Calculations on NiPtIr$_{2}$Si$_{4}$ (Amm2) (-1.2% (010) biaxial strain) with PBEsol yield a calculated energy band gap of 0.00 eV.
With LDA, we obtain for WMo3Te8 (P-6m2) (remark: doubtful: it includes the strain energy of another functional's geometry) an enthalpy of formation of -0.24 eV/atom.
Calculations on VMgAsO$_{6}$ (Cm) (under uniaxial strain of +0.75% in the [001] direction) with PET-MAD-S 1.6 (machine-learned potential) yield a volume per atom of 12.4 Å³/atom.
With PBE+D3(BJ), we obtain for Zr$_{2}$Hf$_{3}$S$_{10}$ (C2/m) a minimum first-shell coordination distance d$_{min}$ of Zr of 2.554 Å and a longest center-to-vertex distance in the Zr coordination polyhedron of 2.558 Å.